Simulation summary

crystal & symmetry & method & ΔH$_f$ [eV atom⁻¹] \\
\hline
ZrGa$_2$ & #141 & BEEF-vdW & -0.54 \\
Sc$_4$O$_4$Te$_3$ & #38 & r2SCAN+rVV10 & -2.63 \\